First-principles data

Calculations on Mn diffusion along the Σ5 (310)[001] symmetric tilt grain boundary in fcc Rh with r²SCAN (remark: this method missed its lab check) yield an activation enthalpy of diffusion in the [001] direction, including any defect formation enthalpy of 1.39 eV, an activation enthalpy of diffusion in the [1-30] direction, including any defect formation enthalpy of 1.41 eV, an activation energy in the easiest direction minus the bulk value of -2.23 eV and an effective boundary activation energy with segregation, Qgb + E_seg, minus the bulk activation energy (lowest-Q direction) of -2.38 eV.

Calculations on As diffusion along the Σ11 (113)[1-10] symmetric tilt grain boundary in fcc Ir with r²SCAN (remark: this method missed its lab check; may depend on the cell's width) yield an activation enthalpy of diffusion in the [33-2] direction, including any defect formation enthalpy of 3.17 eV, an activation energy in the easiest direction minus the bulk value of -0.42 eV and an effective boundary activation energy with segregation, Qgb + E_seg, minus the bulk activation energy (lowest-Q direction) of -1.27 eV.

Calculations on grain boundary diffusion of Ru along the Σ5 (310)[001] symmetric tilt grain boundary in fcc Cu with PBEsol (remark: the same calculation in r2SCAN missed its lab check) yield an activation enthalpy of diffusion in the [001] direction, including any defect formation enthalpy of 1.36 eV.